According to ωB97X-D3(BJ), the gas-phase protolysis MoCp2Cl2 + N2H4 → Mo(NH2NH)Cp2Cl + HCl has a change in entropy from reactants to products at 298 K and 1 bar of -28.1 J/(mol K) and a reaction zero-point energy change ΔE_ZPE of -14.3 kJ mol⁻¹.
At the RPBE//rev-vdW-DF2 level, the reaction SiHCl3* → SiCl3* + H* on Co/Si-terminated CoSi(100) precovered with 13.7 Si per nm² (1.17 nm² cell) shows a transition-state level on the energy profile, with the gas-phase reactant as zero of 1.26 eV.
According to transition-state theory on rev-vdW-DF2 with r2SCAN+rVV10's prefactor, a single Ni atom adsorbed on clean ZrN(100) (remark: the same calculation in r2SCAN+rVV10 missed its lab check on barriers; the program warned about an electronic state) has a Γ_hop per path in the easiest direction at 25 °C of 160 s⁻¹, a Γ_hop per path in the easiest direction at 100 °C of 17000 s⁻¹, a Γ_hop per path in the easiest direction at 250 °C of 3.4e+06 s⁻¹ and a Γ_hop per path in the easiest direction at 400 °C of 6.5e+07 s⁻¹.
According to HSE06 on r2SCAN geometries, an O atom (bonded to 1 In, 2 Ga and 1 Zn; 2.41 Å from the defect) at an O vacancy holding one H (charge +1; as H on metal; the missing O was bonded to 1 In, 1 Ga and 1 Zn; nearest metals Ga at 2.1 Å, Zn at 2.1 Å, In at 2.7 Å, Ga at 2.7 Å and Zn at 3.1 Å) in amorphous In-Ga-Zn oxide (In:Ga:Zn = 1:4:1) (remark: such values missed their lab check; a learned potential made the glass) has an oxygen-17 quadrupolar coupling C_Q of -1.60 MHz.
According to LAK on r2SCAN geometries, a Ga atom (bonded to 5 O; 3.35 Å from the defect) at an O vacancy holding two H (charge 0; as two H on metals; the missing O was bonded to 2 In, 1 Ga and 1 Zn; nearest metals Zn at 1.7 Å, Ga at 2.0 Å, In at 2.8 Å, In at 2.8 Å and In at 3.2 Å) in amorphous 3:2:1 indium-gallium-zinc oxide (remark: such values missed their lab check; a learned potential made the glass; includes a lasting rearrangement of the glass) has a NQCC C_Q for Ga-71 of 15.7 MHz.
At the PBEsol ΔSCF on r2SCAN+rVV10 geometries level, a Hf atom (bonded to 4 N, and to 2 O of the surface) of intact adsorbed Hf(NMe2)4 on hydroxylated monoclinic ZrO2(-111), with 4.5 bridging OH per nm² (coverage 0.75 per nm²) (remark: its lab check passed, but had no case like this; its calibration, in a metal, may not carry over; a bond of the surface opens; less sure for a transition metal in a compound) shows an E_B(Hf 4f7/2) (adsorbate-free surface E_vac = 0, calibrated to one experimental line) of 20.14 eV.
At the ωB97X-D3(BJ) level, gaseous Zr(GeH2Cl)Cl3 shows a dipole moment of 2.78 D.
According to r2SCAN+rVV10, Mn4/MoS2 monolayer, freestanding, with 1 in 16 top S atoms vacant (lowest form found, unreacted with the surface) (remark: this method missed its lab check; each separated part has a vacancy of its own; its magnetic state differs between methods; the flat form isn't level) has a binding energy per atom relative to isolated adatoms (positive = bound) of -1.09 eV and a binding energy relative to separate adsorbed clusters of 2 and 2 atoms (positive if bound) of -1.01 eV.
According to r2SCAN+rVV10, m-HfO2 (space group P21/c) with substitutional Al at 6.25% of cation sites and H at 3.12% of anion sites (stress-free, one quasi-random Hf30Al2O62H2 cell) (remark: not checked against measurements) has an arithmetic mean of the Voigt and Reuss bulk moduli of 203 GPa and a shear modulus (Voigt–Reuss–Hill average) of 98 GPa.
According to r2SCAN+rVV10, La substituting for Hf at the 180° domain wall on (010) in ferroelectric orthorhombic (Pca2_1) Hf0.5Zr0.5O2 (with the tetragonal pattern kept and the polar layers in register, cations ordered in planes that alternate along c, at -1% biaxial strain across the polar axis, charge -1, defect at (0, 0, 0) of the non-polar parent's cell, one defect per 53 Å² of wall, wall moving with oxygen staying in its cation tetrahedron) (remark: not checked against measurements; the wall slides freely from some places; uncorrected for its images' field, which can attract the wall) has an overall energy barrier for the domain wall to pass the defect, easier direction of 0.423 eV and an overall DW propagation barrier across the defect site (harder direction) of 0.635 eV.
At the RPBE level, B diffusion along the coincidence interface of Mo(110) with Si-terminated 3C-SiC(111) (matched at 6:5 surface cells, rotated by 19.5°, SiC strained by 2.3% and 0.2%) (remark: the same calculation in r2SCAN missed its lab check; an idealized interface; some host atoms leave their sites in the lowest form) shows an interstitial B migration energy along [-111] of 0.98 eV and an interstitial B migration energy along [1-12] of 1.74 eV.
At the r2SCAN with half a core hole level, an O atom (neighbours Zn at 1.93 Å (which has 4 O), Zn at 2.01 Å (3 O), Ga at 2.02 Å (4 O), Zn at 2.02 Å (4 O); 2.64 Å from the defect) at an O vacancy (charge 0; the missing O was bonded to 2 In, 1 Ga and 1 Zn; nearest metals In at 1.7 Å, Zn at 1.9 Å, Ga at 2.1 Å, In at 2.7 Å and Zn at 3.7 Å) in amorphous In-Ga-Zn oxide (In:Ga:Zn = 2:1:3) (1 eV broadening, energy scale calibrated to ZnO's measured peak) (remark: not checked against measurements; a learned potential made the glass) shows a peak absorption cross section at the oxygen K edge (1st peak out of 2) of 1.05 Mb and an O K-edge XAS peak cross-section (peak 2 of 2) of 0.82 Mb.